Crystal & System & Method & Remark & q_IAO(C) in the ground state [e] \\
\hline
SiO2/4H-SiC(11-20) & C atom (bonded to 4 Si at 1.82 to 1.88 Å; 1.8 Å from the defect's centre; 2.3 Å into the 4H-SiC from the interface) at a Si dangling bond (backed by three C) (charge 0; spin moment 1 μB; 0.8 Å into the 4H-SiC from the interface) in a stack & DFT-HSE06 & one small model of the interface & -1.09 \\